compound, case, functional, remark, result
"He–Se pair (neutral atoms, isolated)", "lowest state found, referenced to the free atoms", scalar-relativistic Hartree-Fock, not checked against measurements, interaction potential at an internuclear distance of 0.07 Å 8233.9 eV; interaction potential at an internuclear distance of 0.1 Å 4824.3 eV; interaction potential at an internuclear distance of 0.125 Å 3361.8 eV; interaction potential at an internuclear distance of 0.15 Å 2444.1 eV; interaction potential at an internuclear distance of 0.2 Å 1395.6 eV; interaction potential at an internuclear distance of 0.25 Å 861.9 eV
"Be–Cl pair (neutral atoms, isolated)", "lowest state found, referenced to the free atoms", scalar-relativistic Hartree-Fock, not checked against measurements, interaction potential at an internuclear distance of 1.3 Å 2.207 eV; interaction potential at an internuclear distance of 1.4 Å -0.520 eV; interaction potential at an internuclear distance of 1.5 Å -2.158 eV
"Ge–Re pair (neutral atoms, isolated)", "lowest state found, referenced to the free atoms", scalar-relativistic MP2, "not checked against measurements; lacks spin-orbit coupling, which matters here; less sure, as one determinant describes the pair poorly", interaction potential at an internuclear distance of 1.3 Å 45.53 eV; interaction potential at an internuclear distance of 1.5 Å 16.89 eV
"Si–Pd pair (neutral atoms, isolated)", "lowest state found, referenced to the free atoms", scalar-relativistic r2SCAN, not checked against measurements, interaction potential at an internuclear distance of 1.1 Å 58.67 eV; interaction potential at an internuclear distance of 1.2 Å 34.93 eV; interaction potential at an internuclear distance of 1.3 Å 20.36 eV; interaction potential at an internuclear distance of 1.4 Å 11.19 eV; interaction potential at an internuclear distance of 1.5 Å 5.263 eV; interaction potential at an internuclear distance of 1.6 Å 1.501 eV
"S–Nb pair (neutral atoms, isolated)", "lowest state found, referenced to the free atoms", scalar-relativistic r2SCAN, not checked against measurements, interaction potential at an internuclear distance of 0.2 Å 11819.4 eV; interaction potential at an internuclear distance of 0.25 Å 7232.6 eV; interaction potential at an internuclear distance of 0.3 Å 4736.6 eV; interaction potential at an internuclear distance of 0.35 Å 3291.1 eV; interaction potential at an internuclear distance of 0.4 Å 2362.0 eV; interaction potential at an internuclear distance of 0.45 Å 1686.0 eV
"Be–Zr pair (neutral atoms, isolated)", "lowest state found, referenced to the free atoms", scalar-relativistic CCSD(T), not checked against measurements, interaction potential at an internuclear distance of 0.1 Å 10964.0 eV; interaction potential at an internuclear distance of 0.125 Å 7564.6 eV; interaction potential at an internuclear distance of 0.15 Å 5465.0 eV; interaction potential at an internuclear distance of 0.2 Å 3174.5 eV; interaction potential at an internuclear distance of 0.25 Å 2057.2 eV; interaction potential at an internuclear distance of 0.3 Å 1418.9 eV
"Nb–Sb pair (neutral atoms, isolated)", "lowest state found, referenced to the free atoms", scalar-relativistic MP2, not checked against measurements, interaction potential at an internuclear distance of 0.9 Å 374.9 eV; interaction potential at an internuclear distance of 1 Å 243.2 eV; interaction potential at an internuclear distance of 1.1 Å 161.9 eV; interaction potential at an internuclear distance of 1.2 Å 108.8 eV; interaction potential at an internuclear distance of 1.3 Å 73.21 eV; interaction potential at an internuclear distance of 1.5 Å 32.32 eV
an isolated pair of neutral Rh atoms, "lowest electronic state found, relative to the separate atoms", scalar-relativistic Hartree-Fock, not checked against measurements, interaction potential at an internuclear distance of 0.8 Å 554.7 eV; interaction potential at an internuclear distance of 0.9 Å 324.8 eV; interaction potential at an internuclear distance of 1 Å 195.2 eV; interaction potential at an internuclear distance of 1.1 Å 119.9 eV; interaction potential at an internuclear distance of 1.2 Å 75.19 eV; interaction potential at an internuclear distance of 1.3 Å 48.35 eV
"Mg–Sb pair (neutral atoms, isolated)", "lowest state found, referenced to the free atoms", scalar-relativistic MP2, "not checked against measurements; less sure, as one determinant describes the pair poorly", interaction potential at an internuclear distance of 2.4 Å 0.241 eV
an isolated pair of neutral He and Hg atoms, "lowest electronic state found, relative to the separate atoms", scalar-relativistic LDA, not checked against measurements, interaction potential at an internuclear distance of 0.8 Å 58.70 eV; interaction potential at an internuclear distance of 0.9 Å 37.61 eV; interaction potential at an internuclear distance of 1 Å 24.57 eV; interaction potential at an internuclear distance of 1.1 Å 16.32 eV; interaction potential at an internuclear distance of 1.2 Å 11.02 eV; interaction potential at an internuclear distance of 1.3 Å 7.565 eV
"P–Co pair (neutral atoms, isolated)", "lowest state found, referenced to the free atoms", scalar-relativistic Hartree-Fock, not checked against measurements, interaction potential at an internuclear distance of 1.1 Å 38.62 eV; interaction potential at an internuclear distance of 1.2 Å 25.57 eV; interaction potential at an internuclear distance of 1.3 Å 17.37 eV; interaction potential at an internuclear distance of 1.4 Å 12.05 eV; interaction potential at an internuclear distance of 1.5 Å 8.550 eV; interaction potential at an internuclear distance of 1.6 Å 5.895 eV
"Te–Hg pair (neutral atoms, isolated)", "lowest state found, referenced to the free atoms", scalar-relativistic CCSD(T), not checked against measurements, interaction potential at an internuclear distance of 1.5 Å 39.42 eV; interaction potential at an internuclear distance of 1.6 Å 25.49 eV; interaction potential at an internuclear distance of 1.8 Å 10.29 eV; interaction potential at an internuclear distance of 2 Å 3.732 eV; interaction potential at an internuclear distance of 2.2 Å 1.048 eV; interaction potential at an internuclear distance of 2.4 Å 0.121 eV